Simulation summary

[LAK on r2SCAN geometries] amorphous In-Ga oxide (In:Ga = 1:2), Ga atom (bonded to 4 O; to 5 O without the defect; 2.92 Å from the defect) at an O vacancy (charge 0; the missing O was bonded to 3 Ga; nearest metals Ga at 1.5 Å, In at 2.2 Å, Ga at 2.8 Å, Ga at 2.9 Å and Ga at 3.4 Å) (remark: such values missed their lab check; a learned potential made the glass): quadrupole coupling C_Q of ⁷¹Ga = -26.2 MHz
[DFT-r2SCAN] a-GaZnO (Ga:Zn = 2:1), Ga atom (bonded to 4 O at 1.80 to 1.87 Å), defect-free, quenched sample 4 (remark: such values missed their lab check; a learned potential made the glass): quadrupole coupling C_Q of ⁷¹Ga = 13.4 MHz, field-gradient asymmetry η = 0.74
[DFT-r2SCAN] a-GaZnO (Ga:Zn = 1:1), Ga atom (bonded to 4 O; 3.50 Å from the defect) at an O vacancy holding one H (charge +1; as H on metal; the missing O was bonded to 2 Ga and 1 Zn; nearest metals Ga at 1.5 Å, Ga at 2.1 Å, Zn at 2.3 Å, Ga at 3.3 Å and Ga at 3.4 Å) (remark: such values missed their lab check; a learned potential made the glass; the sign means little, as η is near 1): quadrupole coupling C_Q of ⁷¹Ga = 9.6 MHz, field-gradient asymmetry η = 0.95
[HSE06 on r2SCAN geometries] amorphous In-Ga oxide (In:Ga = 1:5), Ga atom (neighbours O at 1.86, 1.91, 2.06 and 2.12 Å; H at 1.58 Å; nearest metal Ga at 3.17 Å; 1.58 Å from the defect) at an O vacancy holding one H (charge -1; as H on metal; the missing O was bonded to 3 Ga; nearest metals Ga at 1.6 Å, Ga at 1.8 Å, Ga at 2.5 Å, Ga at 3.4 Å and Ga at 3.6 Å) (remark: such values missed their lab check; a learned potential made the glass; metals trap two of the electrons, and in HSE06 such forms are almost never as stable as charge +1): quadrupole coupling C_Q of ⁷¹Ga = -17.9 MHz, field-gradient asymmetry η = 0.77
[DFT-r2SCAN] amorphous Ga-Zn oxide (Ga:Zn = 5:1), Ga atom (bonded to 6 O; to 5 O without the defect; 2.80 Å from the defect) at interstitial H (charge -1; as a hydroxyl; nearest metals Zn at 2.5 Å, Ga at 2.5 Å, Ga at 2.6 Å, Ga at 2.6 Å and Ga at 2.8 Å) (remark: such values missed their lab check; a learned potential made the glass; metals trap two of the electrons): quadrupole coupling C_Q of ⁷¹Ga = 11.8 MHz, field-gradient asymmetry η = 0.84
[HSE06 on r2SCAN geometries] amorphous Ga2O3 (a-Ga2O3), Ga atom (bonded to 5 O at 1.87 to 2.16 Å), defect-free, quenched sample 7 (remark: such values missed their lab check; a learned potential made the glass): quadrupole coupling C_Q of ⁷¹Ga = -20.9 MHz